Calculated properties

Q: What does DFT (r2SCAN) give for the Si_Co substitution at the CSL Σ5 (310)[001] symmetric tilt boundary in CaF2-structured CoSi2 (most stable site, 1 antisite per 0.89 nm²)?
A: The nearest-neighbour Si-Co distance of the antisite atom is 2.35 Å, the nearest-neighbour Si-Si distance of the antisite atom is 2.39 Å, the QTAIM charge of the Si antisite atom is 0.23 e and the volume of the Voronoi polyhedron around the Si antisite atom is 13.4 Å³.